Simulation summary

We ran r2SCAN meta-GGA on a neutral Hf interstitial in Hf2Nb2C3 [P-1] (35-atom cell) and found that its maximum host-atom displacement is 3.259 Å.
When a neutral S self-interstitial in cubic Cu3PS4 [P-43m] (32-atom cell) is calculated with AM05, the near-Fermi-level density of states (DOS, window half-width ≈ 0.4 eV) is 0.373 states/eV per atom.